Calculated properties

WC predicts that ordered Ta<sub>0.5</sub>Nb<sub>1.5</sub>O<sub>5</sub> (P1) (remark: doubtful: it includes the strain energy of another functional's geometry) has an enthalpy of mixing ΔH<sub>mix</sub> from the C2/c end members Nb<sub>2</sub>O<sub>5</sub> and Ta<sub>2</sub>O<sub>5</sub> of 0.529 meV/atom.
MACE-MPA-0 (machine-learned potential) gives ordered Ta<sub>1.5</sub>Nb<sub>0.5</sub>O<sub>5</sub> (P1) an enthalpy of mixing ΔH<sub>mix</sub> from the C2/c end members Nb<sub>2</sub>O<sub>5</sub> and Ta<sub>2</sub>O<sub>5</sub> of 0.314 meV/atom.